Computed values

Crystal & Symmetry & System & Theory & Result \\
\hline
CrUO6 & C2/c & - & r2SCAN+U & density ρ 4.56 g/cm³; formation energy with respect to competing phases -12 meV atom⁻¹ \\
VNBr$_2$ & Cmc2$_1$ & no spin & r2SCAN+rVV10 & density ρ 3.28 g/cm³; cohesive energy (E$_{coh}$) 3.96 eV atom⁻¹ \\